* RhCo2Ni8 (C2/m), -0.8% biaxial strain in the (010) plane: r2SCAN meta-GGA net magnetization 0.94 μ_B/atom
* Pb4SO7 (R3): BEEF-vdW (remark: doubtful: it includes the strain energy of another functional's geometry) E_f -0.62 eV atom⁻¹ [lab value: Pb4SO7 (phase not stated): formation enthalpy -388.8 kcal/mol, or -1.405 eV/atom (298 K)]
* NaBaCdSb (sodium barium cadmium antimonide) (P-43m): r2SCAN+SOC (remark: doubtful: it includes the strain energy of another functional's geometry) E_f -0.53 eV atom⁻¹
* Sc5Co4Pb intermetallic (P4/mmm): PET-OMat-S (machine-learned potential) (remark: without LO-TO splitting) maximum zone-center phonon frequency (no LO-TO splitting) 303 1/cm
* InB5N3P3 (Cm): r2SCAN meta-GGA V/N 11.3 Å3/atom
* Hf2PtNiGe2 (hafnium platinum nickel germanide) (R3m): r2SCAN meta-GGA mh* (harmonic average over directions) 0.503 m_e, GH 77.23 GPa, E_VRH 199.7 GPa, elastic modulus C11 266.2 GPa, elastic modulus C12 112.8 GPa
* Ba2Sr2SnS5 (barium strontium tin sulfide) (P1), ordered, space group P1, 56% unlike pairs: DFT (PBEsol) V/N 28.4 Å3/atom
* Ca2Sr2Sb2Se (I4/mmm): HSE06 hybrid DFT V/N 34.9 Å3/atom
* Pb3Pt3Se5Te (P3m1): r2SCAN+rVV10 density of states within about 0.4 eV of the Fermi energy 0.443 states/eV per atom
* SrTaBr7 (strontium tantalum bromide) (P21/m): PET-MAD-S 1.6 (machine-learned potential) minimum optical phonon frequency ω_min at the Γ point (imaginary modes negative) 23.38 1/cm
* Rh2Ga2Ge (rhodium gallium germanide) (P-3m1): DFT (PBEsol) E_f -0.52 eV atom⁻¹
* GaB3N4 (Imm2): GFN1-xTB (tight binding) (remark: doubtful: it relaxed to a cell whose proportions differ from the given one's by over 8%) calculated band gap 1.02 eV